Simulation summary

LiAgAlGaS4 (I-4); r2SCAN; heat of formation: -1.07 eV/atom
BaLaNS (No. 29); MACE-MPA-0 (machine-learned potential); heat of formation: -1.65 eV/atom